Computed values

| crystal | symmetry | case | method | remark | average electron effective mass [mₑ] |
|---|---|---|---|---|---|
| tetragonal VSc2AsO8 | I-4 | under uniaxial strain of +1% in the [001] direction | DFT-LDA | - | 3.03 |
| orthorhombic Rb4O8ICl3 | Imm2 | under uniaxial strain of +2% in the [010] direction | HLE16 | doubtful | 1.06 |
| BNH2 | P43212 | at 1 GPa | HISS | - | 1.39 |
| rhombohedral AlLuH6 | R-3m | P = 2 GPa | DFT (PBEsol) | - | 0.26 |